{"compound": "La3AlS6 (lanthanum aluminum sulfide)", "space_group": "R3", "method": "r²SCAN", "enthalpy of formation [eV per atom]": -2.1}
{"compound": "ordered NbAs0.375P0.625", "space_group": "Amm2", "system": "neutral V(Nb) (site 6 of 6), relative to the pure elements, supercell of 32 atoms", "method": "LAK", "remark": "doubtful: it includes the strain energy of another functional's geometry", "E_form [eV]": 4.0}
{"compound": "HgNaPS4 (100) surface", "space_group": "I-4", "system": "9.5 Å thick layer", "method": "LDA", "remark": "doubtful: it includes the strain energy of another functional's geometry", "surface energy [J m⁻²]": 0.2}
{"compound": "Sn2TiO4 (tin titanium oxide)", "space_group": "P42/mbc", "system": "Fe(Sn), 1 out of 8", "method": "r2SCAN+rVV10", "total spin magnetic moment of the cell [Bohr magnetons]": 4, "largest single-site spin moment (m_max) [Bohr magnetons]": 3.334}
{"compound": "ScPt5P (scandium platinum phosphide)", "space_group": "P4/mmm", "system": "neutral Pt(Sc), relative to the pure elements, supercell of 28 atoms", "method": "r2SCAN+SOC", "remark": "doubtful: it includes the strain energy of another functional's geometry", "E_form [eV]": 5.3}
{"compound": "MgSnZn2O4", "space_group": "Cm", "system": "(010) surface, 8.4 Å film", "method": "HSE12", "remark": "doubtful: the cells may differ in a second way, such as a distortion that only some of them made, so their differences needn't come from the stated change", "valence band maximum below the vacuum level [eV]": 4.7}
{"compound": "MgZn5O6 (magnesium zinc oxide)", "space_group": "C2/m", "method": "rigid-ion Morse (force field)", "remark": "without LO-TO splitting", "ω_max(Γ) [cm⁻¹]": 719}
{"compound": "Cd2HgTe3 (cadmium mercury telluride)", "space_group": "Imm2", "system": "(100) surface, 9.2 Å thick layer", "method": "HSE06", "mean nearest-neighbor separation [Å]": 2.784, "film thickness measured between the outermost atomic centers [Å]": 7.448, "minimum interatomic distance [Å]": 2.777}